Calculated properties

When Pt3AgZn4 in #47 is calculated with r2SCAN, the interband imaginary permittivity ε″ at 3 eV is 8.6 and the interband imaginary permittivity ε″ at 5 eV is 6.6.